Within hybrid DFT (HSE06), Ir substituting for Al in α-aluminium oxide (charge -1, spin 1/2, about C1 symmetry, nucleus: Ir with 6 O at 2.04 to 2.27 Å, part of the defect and with the most spin) (remark: transition-metal guests' couplings missed their lab check; much of the isotropic part may be the PAW potential's error; the PAW potential made test molecules' isotropic parts too large; the orbital term is left out, and may be large; the isotropic part lacks core polarization; in a test radical the isotropic part was over 25% off the all-electron value) is found to have an isotropic hyperfine constant a_iso of iridium-193 of -12.3 MHz.